Computed values

Formula  Symmetry  Functional  Remark  Energy of mixing from VNi3 and VCu3 in the I4/mmm structure [meV/atom]
V-Cu-Ni compound V2CuNi5  Cmmm, orthorhombic  TM  doubtful: it includes the strain energy of another functional's geometry  -6.905
V-Cu-Ni compound V2Cu5Ni  P-4m2, tetragonal  GGA-PBEsol  doubtful: the cell and its end members may not have kept one structure  17.46